MgZn7Se8 (F-43m), interstitial Cr, an ordered alloy by r2SCAN with HSE06 band edges (remark: a lower state may be missing; less sure for a partly filled d or f shell; the host's gap may be too narrow) => (+2/+1) CTL above the VBM 0.84 eV, (+2/+1) CTL below the CBM 1.65 eV
reaction Al(dmap)(CH3)2* → Al(dmap)(CH3)* + CH3* on Al/Cu-terminated θ-CuAl2(101), dmap: 1-dimethylamino-2-propoxide by harmonic transition-state theory on rev-vdW-DF2 (remark: this method missed its lab check on barriers; the surface itself rearranges) => log10 k_fwd (s⁻¹) at 200 °C 5.7, log10 k_fwd (s⁻¹) at 300 °C 6.7, log10 k_fwd (s⁻¹) at 400 °C 7.4, log10 kb (s⁻¹ per site, unit coverages) at 300 °C 3.5, log10 of the reactive sticking probability at 300 °C 0.0
the reaction HfH(NH2)Cl2* → HfHCl2* + NH2* on Hf/N-terminated HfN(100) by harmonic transition-state theory on rev-vdW-DF2 (remark: this method missed its lab check on barriers) => log10 k_fwd (s⁻¹) at 200 °C -3.7, log10 k_fwd (s⁻¹) at 300 °C -0.8, log10 k_fwd (s⁻¹) at 400 °C 1.3, log10 kb (s⁻¹ per site, unit coverages) at 300 °C 10.0
gas-phase ligand exchange Rh(EtCp)(chd) + AlCl3 → Rh(chd)Cl + Al(EtCp)Cl2, chd: 1,3-cyclohexadiene by PW6B95-D3(BJ)//ωB97X-D3(BJ) (remark: not checked against measurements) => heat of reaction ΔH at 298 K 124.6 kJ mol⁻¹
non-crystalline In–Ga–Zn oxide with [In]:[Ga]:[Zn] = 1:4:1, O atom (bonded to 3 Ga and 1 Zn; 2.82 Å from the defect) at an O vacancy holding two H (charge 0; as two H on metals; the missing O was bonded to 1 In, 1 Ga and 1 Zn; nearest metals Zn at 2.1 Å, Ga at 2.2 Å, In at 2.6 Å, Ga at 2.8 Å and Zn at 3.1 Å) by r²SCAN (remark: not checked against measurements; a learned potential made the glass; with the core hole its sign may differ) => initial-state O 1s core-level binding energy shift relative to the O average in the defect-free film -0.07 eV, change in the atom's initial-state O 1s binding energy on introducing the defect 0.09 eV
gas-phase reaction HfH(OMe)3 → Hf(OMe)3 + H by PBE0-D3(BJ) (remark: not checked against measurements) => reaction entropy change at 298 K, 1 bar 128 J/(mol K)
Re (P63/mmc, no. 194), under uniaxial tension along [2-1-10], all other stress components relaxed by r²SCAN (remark: in r2SCAN the structure is unstable, or nearly so, even before it's strained) => ε_trans along [0001] at ε_axial = +1% -0.2 %, ε_trans along [0001] at ε_axial = +2.5% -0.5 %, ε_trans along [0001] at ε_axial = +5% -1.3 %, ε_trans along [0001] at ε_axial = +7.5% -2.2 %
amorphous Si2N2O with 1.7 NH2, 3.4 OH and 3.4 NH per nm², etch step (*N)(*O)2Si(NH2) + HF(g) + HF(g) → (*O)2SiF(NH2) + *NH + HF(g) (HF breaking the Si-N back bond, with a second HF as the proton's relay), at the Si that starts bonded to O at 1.63, O at 1.64, N at 1.71 and N at 1.72 Å, whose 1.72 Å bond breaks, 1.18 nm² cell by r2SCAN+rVV10 (remark: not checked against measurements; one patch of a glass that a learned potential made; one site of one small amorphous model; the surface is metastable, as it has a lower form) => energy change on co-adsorbing the two unreacted molecules (negative means bound) -1.82 eV, energy of the separated products relative to the separated reactants for the best site found -0.67 eV
beta-Ga2O3, Ga vacancy next to O-site S (V_Ga–S_O), Ga site: 4-fold O coordination, mean distance 1.84 Å, O site: 3-fold Ga coordination, mean distance 1.87 Å, net moment 1 μB (q = 0) and 0 μB (q = -1) by DD-r2SCAN (remark: the same atoms are lower as another defect; such barriers missed their lab check, and real ones can be far lower) => classical electron capture barrier at charge 0 from the configuration coordinate diagram 0.04 eV, Eb (Marcus), electron capture, q = 0 0.05 eV
beta-Si3N4 (P63/m), C on Si's site next to C on Si's site, net spin 0 μB at charge -2 and 1 μB at charge -3, in a metastable form at charge -2 by DD-r2SCAN (remark: it has rearranged away from the named sites; one charge is never the lowest (negative U); such values missed their lab check) => Franck–Condon shift dFC in charge state -2, from the geometry of charge state -3 1.46 eV, Franck–Condon shift dFC in charge state -3, from the geometry of charge state -2 2.42 eV
Pca2₁ ZrO2 with 6.25% La on cation sites, compensated by vacancies on 1.56% of O sites, in-plane lattice fixed to the polar phase's (111) plane at -1% biaxial strain, most stable orientation of this phase, one Zr30La2O63 special quasirandom structure by r2SCAN+rVV10 (remark: not checked against measurements) => shortest axis of the pseudocubic unit cell 5.070 Å, middle pseudocubic lattice parameter 5.121 Å, largest pseudocubic lattice parameter 5.274 Å
diamond cubic Si (Fd-3m, no. 227), Ni interstitial defect next to substitutional N (Ni_i–N_Si), spin magnetic moments of 1 and 0 μB in charge states 0 and -1, respectively by HISS (remark: this method missed its lab check) => acceptor ionization energy (0/-1) 0.66 eV, (0/-1) CTL below the CBM 0.76 eV
bixbyite In2O3 (Ia-3, no. 206), In-site Ca (Ca_In), In site in a shell of 6 O, mean radius 2.18 Å, charge states +1 and 0 with net moments of 2 μB and 1 μB respectively by HSE (remark: the same atoms are lower as another defect; the host itself traps this carrier about as well) => (+1/0) CTL above the VBM 0.35 eV, donor ionization energy (+1/0) 2.26 eV
ordered Sc0.125Al0.875N (Cm, no. 8), Sc-site Er (Er_Sc), alloy with an ordered atomic arrangement by r2SCAN with HSE06 band edges + a polaron self-interaction correction (remark: the host's gap may be too narrow; 4f levels left out) => (+1/0) CTL above the VBM 0.75 eV, donor ionization energy (+1/0) 4.59 eV
polar orthorhombic ZrO2 with Ce substituting for 12.5% of the cations, (001) film biaxially strained by 0%, one Zr28Ce4O64 SQS, P reversal in 32 f.u., lowest path found, path unconstrained by r²SCAN (remark: not checked against measurements) => barrier height for polarization switching 23.1 meV per formula unit
reaction TaCp(CO)2* → TaCp(CO)* + CO* on N-terminated ε-TaN(10-11) by RPBE//rev-vdW-DF2 (remark: a pose with a barely broken bond is lower; the top lies below the separated reactants or products) => ETS − EIS, with the adsorbed reactant as initial state -0.01 eV
cubic Y2O3 (Ia-3), Al on Y's site next to Al on Y's site, charge +1, spin 1/2, on the Y site with 6 O at a mean 2.28 Å and the Y site with 6 O at a mean 2.28 Å, about C1 symmetry, nucleus: O with 1 Al at 1.82 Å and 2 Y at 2.33 to 2.35 Å, 2.84 Å from the atom with the most spin by r2SCAN on HSE06 geometries (remark: a lower, rearranged state exists; in a test radical the isotropic part was over 25% off the all-electron value) => isotropic part of the ¹⁷O hyperfine tensor -17.6 MHz, axial component of the ¹⁷O hyperfine tensor, (A∥ − A_iso)/2 -17.4 MHz
amorphous ZrF4, reaction Zr(OCH3)* + F* + CH3OH(g) → Zr(OCH3)2* + HF(g) at a top Zr atom (originally bonded to 6 F), simulation cell with a 1.39 nm² cross-section parallel to the surface by RPBE//r2SCAN+rVV10 (remark: not checked against measurements; one site of one small amorphous model) => reaction energy of the ligand uptake step 0.50 eV
[Hf(C7H5O2)(OH)3(H2O)2](aq), distorted pentagonal bipyramidal, singlet, ligand bound by 2 carboxyl O; ligand, in any protonation state: benzoate by ωB97M-V/SMD//B3LYP-D4 with no outer waters => minimum Wiberg bond order between Hf and a carboxyl O of the ligand 0.31, highest WBI among the bonds from Hf to the ligand's carboxyl O atoms 0.32, smallest WBI between Hf and coordinated OH⁻ 0.76, max. WBI(Hf–OH) 0.83, WBI_min(Hf–OH2) 0.29, largest Wiberg index between hafnium and any aqua ligand 0.31
α-quartz GeO2, H interstitial defect next to an O vacancy (H_i–V_O), defect charge +1, C1 point symmetry by r²SCAN => H-O bond distance at the defect site 0.996 Å, H...O separation between the hydrogen of the defect and the closest acceptor it points towards 1.883 Å, net spin magnetic moment 0 Bohr magnetons
wurtzite AlN, Al-site Zr next to Al-site Ge (Zr_Al–Ge_Al), charge 0, atom: N with 3 Al at 1.80 to 2.00 Å and 1 Zr at 2.01 Å, 2.0 Å from the defect by PBEsol ΔSCF on r2SCAN geometries (remark: such values missed their lab check) => ΔBE(N 1s) vs. defect-free bulk -1.35 eV
gas-phase dissociative electron attachment e⁻ + Sc(NH2)(OEt)2 → Sc(NH2)(OEt)⁻ + OEt by ωB97M-V//ωB97X-D3(BJ) (remark: not checked against measurements; a structure keeps a stray imaginary mode) => thermodynamic threshold (T = 0 K) 4.31 eV
the reaction CHNH* → CH* + NH* on Al/Ni-terminated NiAl(110) precovered with 5.3 Al(CH3) per nm², 0.94 nm² cell by harmonic transition-state theory on optB88-vdW//rev-vdW-DF2 (remark: the same calculation in rev-vdW-DF2 missed its lab check on clean surfaces' barriers; an adsorbed state may be short-lived) => log10 kb (s⁻¹ per site, unit coverages) at 300 °C 1.2
ligand-exchange equilibrium [CrO2(OH)2] + C6H8O7 ⇌ [CrO2(C6H7O7)(OH)] + H2O in water, ligand, in any protonation state: citrate by PBE0-D3(BJ)/SMD//B3LYP-D4 with no outer waters (remark: not checked against measurements, and ωB97M-V/SMD's mean absolute error on binding constants is 9.3 log units) => logarithmic equilibrium constant log K at 25 °C -2.7